formula, symmetry, system, theory, remark, vacuum work function [eV], measured
C2As2Te, P-3m1, "sheet, 1 layer", r²SCAN+D3(BJ), -, 4.80, -
δ2-molybdenum mononitride, -, "(10-10)-oriented surface, 10.0-Å-thick slab", DFT (PBE), -, 3.68, MoN (phase not stated): work function = 5.33 eV (capacitor top electrode material)
MoPb2, P6222, "(0001)-oriented surface, 10.1-Å-thick slab", DFT (PBEsol), -, 3.77, -
NbSn2S4Se2, Cm, "2D slab, 2L", PBE+D3(BJ), doubtful, 5.55, -